DFT results

sapphire (Al2O3), Ir(i) defect, q = -2, S = 1/2, approximately C1 symmetry
functional: DD-PBE0 on HSE06 geometries
remark: a lower, rearranged state exists
combined contribution of all aluminum atoms to the net spin magnetisation: 0.03 electrons
combined contribution of all iridium atoms to the net spin magnetisation: 0.68 electrons
combined contribution of all oxygen atoms to the net spin magnetisation: 0.29 electrons

GaN(0001), with OH on three in four of the top Ga atoms and H2O on the rest, reacted aniline (turned into C6H8N (with H from the slab, with no bond to the surface)), coverage 0.95 per nm²
functional: r²SCAN on r²SCAN+rVV10 geometries
remark: the slab has an unscreened polarization field; the surface is metastable, as it has a lower form; other products may be lower
adsorption-induced vacuum level shift ΔE_vac (relative to the surface without adsorbate): -0.74 eV